crystal & space group & method & remark & result \\
\hline
CaSiF6 & Fm-3m & LDA & - & bulk modulus 80 GPa \\
LuLaNSeF & #12 & BLYP & doubtful: it includes the strain energy of another functional's geometry & mixing energy relative to La2NSeF and Lu2NSeF in the C2/m structure 42.56 meV/atom \\